DFT results

SiO2/Si3N4 interface, O vacancy (charge 0; 0.4 Å into the amorphous SiO2 from the interface; nearest its centre are Si at 1.4 Å, Si at 1.4 Å and O at 2.3 Å) in a stack by PBEsol on HSE06 geometries (remark: atoms' shifts narrowly missed their lab check; one small model of the interface) -> defect-induced Si 2p core-level binding energy shift (initial-state approximation, single atom at 1.4 Å from the defect centre, lower-valued of 2 groups there) -0.27 eV, initial-state Si 2p BE shift due to the defect for the atom with the higher of 2 distinct values 1.4 Å from its center -0.06 eV, initial-state O 1s BE with the defect minus that without it, for one atom 2.3 Å from the defect center 0.09 eV, initial-state O 1s BE with the defect minus that without it, for one atom 2.4 Å from the defect center 0.01 eV, initial-state O 1s BE with the defect minus that without it, for one atom 2.5 Å from the defect center 0.06 eV, initial-state O 1s BE with the defect minus that without it, for one atom 2.6 Å from the defect center -0.08 eV
SiO2 on polar 4H-SiC surfaces, O vacancy with added 2 H (charge 0; 1.0 Å into the amorphous SiO2 from the interface at the Si face (0001) of 4H-SiC; nearest its centre are H at 0.9 Å, H at 1.0 Å and Si at 1.7 Å) in a stack by PBEsol on HSE06 geometries (remark: atoms' shifts narrowly missed their lab check; one small model of the interface) -> initial-state Si 2p BE with the defect minus that without it, for one atom 3.5 Å from the defect center 0.02 eV, defect-induced initial-state Si 2p binding-energy shift averaged over 2 atoms 3.8 Å from the defect center -0.06 eV, initial-state Si 2p BE with the defect minus that without it, for one atom 4.0 Å from the defect center -0.01 eV
HfO2/SiO2 on strained Si0.75Ge0.25(001) with the in-plane lattice constant of Si, Si dangling bond (backed by one Ge, one O and one Si) with added Br (charge 0; 0.2 Å into the Si0.75Ge0.25 from the Si0.75Ge0.25/SiO2 interface at the channel's upper face; nearest its centre are Si at 1.1 Å, Br at 1.1 Å and O at 2.4 Å) in a stack by PBEsol on HSE06 geometries (remark: atoms' shifts narrowly missed their lab check; one small model of the interface; the alloy is an ordered stand-in) -> defect-induced Si 2p core-level binding energy shift (initial-state approximation, single atom at 4.0 Å from the defect centre, lower-valued of 2 groups there) 0.04 eV, initial-state Si 2p BE shift due to the defect for the atom with the higher of 2 distinct values 4.0 Å from its center 0.13 eV, initial-state Si 2p BE with the defect minus that without it, for one atom 4.1 Å from the defect center 0.00 eV, initial-state Si 2p BE with the defect minus that without it, for one atom 4.3 Å from the defect center -0.02 eV, defect-induced initial-state Ge 2p binding-energy shift averaged over 2 atoms 4.5 Å from the defect center 0.01 eV
Si(001) with an overlayer of Al2O3, Si dangling bond (backed by two Si and one O) with added F (charge 0; 0.2 Å into the Si from the interface; nearest its centre are F at 0.8 Å, Si at 0.8 Å and O at 2.0 Å) in a stack by PBEsol on HSE06 geometries (remark: atoms' shifts narrowly missed their lab check; one small model of the interface) -> initial-state Si 2p BE with the defect minus that without it, for one atom 0.8 Å from the defect center 0.77 eV, initial-state O 1s BE with the defect minus that without it, for one atom 2.0 Å from the defect center 0.19 eV, initial-state Si 2p BE with the defect minus that without it, for one atom 2.6 Å from the defect center -0.03 eV, initial-state Si 2p BE with the defect minus that without it, for one atom 2.7 Å from the defect center 0.03 eV, initial-state O 1s BE with the defect minus that without it, for one atom 3.0 Å from the defect center 0.04 eV, initial-state O 1s BE with the defect minus that without it, for one atom 3.2 Å from the defect center 0.02 eV